Task: estimate the MACE-MPA-0 (machine-learned potential) result for LiSr2ReO6 (space group I4/m).
Answer: V/N 12.6 Å³/atom